Computed values

- CsCl-type CoSi, Zn(Co) center, 6.25% Zn doping: r²SCAN DOS near EF (about ±0.4 eV) 0.537 states/eV per atom, spin polarization near the Fermi level -58.92 %, net magnetic moment of the simulation cell (spin only) 12.15 μB, highest spin moment of any atom 0.924 μB